Simulation summary

r2SCAN meta-GGA predicts that orthorhombic GaLuPd (space group Pnma) has a solar absorptance of a flat surface of 38 %, a plasmonic FOM (−Re ε/Im ε) at 800 nm of 0.46, a power reflection coefficient at 800 nm of 63 % and a T_vis (daylight, 10 nm thick film) of 35 %. r2SCAN meta-GGA predicts that LiMgIn5 (space group P4/mmm) has a solar absorptance of a flat surface of 16 %, a plasmonic FOM (−Re ε/Im ε) at 250 nm of 3.84, a power reflection coefficient at 250 nm of 83 %, a T_vis (daylight, 10 nm thick film) of 16 %, a reflectance contrast between polarisations at 250 nm of 0 points and an E_p,mid/E_p,max of the three principal plasma energies of 0.95. r2SCAN+rVV10 gives rhombohedral Ir2LiZn2 (space group R-3m) a solar absorptance of a flat surface of 40 %, an E_p,mid/E_p,max of the three principal plasma energies of 1 and a mean absorption cross section per unit volume of a small sphere in water at wavelengths from 400 to 700 nm of 10.3 μm² per μm³. r2SCAN meta-GGA gives Lu3N2 (space group R-3m) a solar absorptance of a flat surface of 62 %, a plasmonic FOM (−Re ε/Im ε) at 633 nm of 0.00, a power reflection coefficient at 633 nm of 35 % and a T_vis (daylight, 10 nm thick film) of 58 %. r2SCAN meta-GGA predicts that orthorhombic ordered Mg0.8Zn0.2PtGe (space group Pnma) has a solar absorptance of a flat surface of 37 %, a plasmonic FOM (−Re ε/Im ε) at 633 nm of 0.44, a power reflection coefficient at 633 nm of 58 %, a T_vis (daylight, 10 nm thick film) of 32 %, a reflectance contrast between polarisations at 633 nm of 1 points and an E_p,mid/E_p,max of the three principal plasma energies of 0.85. r2SCAN meta-GGA gives HfIrSn4 (space group P4/nbm) a solar absorptance of a flat surface of 44 %, a plasmonic FOM (−Re ε/Im ε) at 633 nm of 0.00, a power reflection coefficient at 633 nm of 49 %, a T_vis (daylight, 10 nm thick film) of 23 %, a reflectance contrast between polarisations at 633 nm of 5 points and a mean imaginary relative permittivity ε″ due to interband transitions in the 800–2500 nm range of 37.9. r2SCAN meta-GGA predicts that hexagonal InPd2Y (space group P6_3/mmc) has a solar absorptance of a flat surface of 36 %, a plasmonic FOM (−Re ε/Im ε) at 633 nm of 0.87, a power reflection coefficient at 633 nm of 60 %, a T_vis (daylight, 10 nm thick film) of 53 %, a reflectance contrast between polarisations at 633 nm of 14 points and an E_p,mid/E_p,max of the three principal plasma energies of 1. r2SCAN meta-GGA gives hexagonal InSrTl (space group P6_3mc) a solar absorptance of a flat surface of 38 %, a plasmonic FOM (−Re ε/Im ε) at 300 nm of 0.87, a power reflection coefficient at 300 nm of 58 % and a T_vis (daylight, 10 nm thick film) of 15 %. r2SCAN meta-GGA gives monoclinic LuS6Zr3 (space group C2/m) a solar absorptance of a flat surface of 59 % and a T_vis (daylight, 200 nm thick film) of 2 %. r2SCAN meta-GGA predicts that rhombohedral C2Sc3Ta (space group R-3m) has a solar absorptance of a flat surface of 50 %, a plasmonic FOM (−Re ε/Im ε) at 633 nm of 0.00, a power reflection coefficient at 633 nm of 48 %, a T_vis (daylight, 10 nm thick film) of 36 %, a reflectance contrast between polarisations at 633 nm of 9 points and an E_p,mid/E_p,max of the three principal plasma energies of 1. r2SCAN+rVV10 gives tetragonal O2RhSc2 (space group I4/mmm) a solar absorptance of a flat surface of 58 %, a plasmonic FOM (−Re ε/Im ε) at 633 nm of 0.00, a power reflection coefficient at 633 nm of 26 % and a reflectance contrast between polarisations at 633 nm of 2 points. r2SCAN meta-GGA gives rhombohedral Pd3Po2 (space group R32) a solar absorptance of a flat surface of 40 %, a plasmonic FOM (−Re ε/Im ε) at 633 nm of 0.40, a power reflection coefficient at 633 nm of 62 % and a T_vis (daylight, 10 nm thick film) of 32 %.